With PBEsol+D3(BJ), we obtain for K2NaH2F in Cm a calculated smallest valence-to-conduction band gap at the same k-point of 3.344 eV.
Calculations on Cu2 Mg1 Se4 Sn1 in P4̄2m, #111 with PET-OMat-S (machine-learned potential) yield a B0 of 53 GPa.
Calculations on O5 Sr2 Y2 in C2/m, #12 with DFT (PBEsol) (remark: doubtful) yield a harmonic mean of the directional hole effective masses of 1.294 m₀.
Calculations on Hg1 Mg1 O4 Zn2 in P3m1, #156 with DFT (PBEsol) yield a B0 of 120 GPa.
With vdW-DF-cx, we obtain for Ag1 Cu1 La2 Si2 in P6̄m2, #187 a formation energy of -0.6 eV per atom.
With HSE06 hybrid DFT, we obtain for Be4 Cd1 S8 Zn3 in P3m1, #156 a calculated smallest valence-to-conduction band gap at the same k-point of 3.293 eV.
With optB88-vdW, we obtain for Cs2 I4 Se1 in I4/mmm, #139 a volume of 51 A^3/atom.
Calculations on Br2 O2 Sm1 Y1 in Imma, #74 with rVV10 yield a magnetization M of 0.8 Bohr magnetons per atom.
Calculations on rock-salt ScS in Fm-3m (+3.6% uniaxial strain along [110]) with PET-OMat-S (machine-learned potential) yield a lowest Γ-point phonon frequency excluding acoustic modes (imaginary reported as negative) of 291.6 cm-1.
With rVV10, we obtain for Pb2GeSSe5 in P3m1 (remark: without LO-TO splitting) a highest Γ-point phonon frequency of 179 cm-1.
With r2SCAN meta-GGA, we obtain for Ga1 Ir1 Ru1 V1 in F4̄3m, #216 (remark: without LO-TO splitting) a highest Γ-point phonon frequency of 238 cm-1.
Calculations on Rh1 Ti2 in I4/mmm, #139 (-2% axial strain in the [001] direction) with revTPSS yield a density of states N(E) averaged over approximately EF ± 0.2 eV of 0.478 states/eV per atom, a Fermi velocity averaged over the Fermi surface of 4.013 10⁵ m/s, a total energy per atom referenced to zero strain of 4.414 meV per atom and a uniaxial stress (tension positive) of -3.920 GPa.
With B3PW91, we obtain for Co1 Ge1 V1 in F4̄3m, #216 a calculated bandgap of 2.0 eV.
Calculations on S1 Te2 Zn3 in P3̄m1, #164 with PET-OMAD-S (machine-learned potential) yield a G_VRH of 29.14 GPa, a VRH Young's modulus of 76.89 GPa, a C11 of 103.2 GPa, a C12 of 52.52 GPa, a C13 of 53.31 GPa and a C33 of 114.4 GPa.
Calculations on beta-ZrSi with DFT (PBEsol) yield a density of states N(E) averaged over approximately EF ± 0.2 eV of 0.279 states/eV per atom, a Fermi velocity averaged over the Fermi surface of 4.997 10⁵ m/s, a G_VRH of 97.40 GPa, a VRH Young's modulus of 240.8 GPa, a ν_VRH of 0.236 and a polycrystalline longitudinal sound velocity of 7.011 km/s.
Calculations on ordered NbAs₀.₂₅P₀.₇₅ in C2, #5 (biaxially strained by +0.75% in the (001) plane) with DFT (PBEsol) (remark: without LO-TO splitting) yield a highest Γ-point phonon frequency of 396 cm-1.
With HSE06+D3, we obtain for O2 S1 in P2₁2₁2₁, #19 (+4.5% [001]/[010] shear strain) a calculated smallest valence-to-conduction band gap at the same k-point of 4.771 eV, a total energy per atom referenced to zero strain of 0.753 meV per atom and a shear stress of 0.299 GPa.
With DFT (PBEsol), we obtain for ZrAlSe in P4/nmm a volume of 19 A^3/atom.
With r2SCAN meta-GGA, we obtain for Ca1 O1 S3 Y2 in Cm, #8 a static relative permittivity of 13.
With PET-OMAD-S (machine-learned potential), we obtain for CaMg2SbAs in P3m1 a B0 of 45 GPa.
Calculations on Ge4 Mg1 S1 Se4 in R3m, #160 with DFT (PBEsol) yield a lowest Γ-point phonon frequency excluding acoustic modes (imaginary reported as negative) of 26.05 cm-1.
Calculations on C4 Nb1 Si2 Ta1 in P3m1, #156 (biaxially strained by -4.5% in the (101̄0) plane) with DFT (PBEsol) (remark: doubtful) yield a density of states N(E) averaged over approximately EF ± 0.2 eV of 0.314 states/eV per atom.
With SOGGA, we obtain for V2H in C222 a volume of 9 A^3/atom.
With DFT (PBEsol), we obtain for Al5 As5 Ga1 Sb1 in P3m1, #156 (biaxially strained by -3% in the (0001) plane) a lowest Γ-point phonon frequency excluding acoustic modes (imaginary reported as negative) of 35.11 cm-1.